Simulation summary

| Crystal | Symmetry | Functional | Median energy of the optical transitions [eV] |
|---|---|---|---|
| NaCaAs | F-43m, no. 216 | HSE06+BSE | 3.737 |
| La₂LuAlO₆ | I4/m, no. 87 | r²SCAN | 8.781 |